Simulation summary

We ran DD-RSH-CAM on KBe2H5 (space group C2) and found that its calculated electronic band gap is 7.75 eV.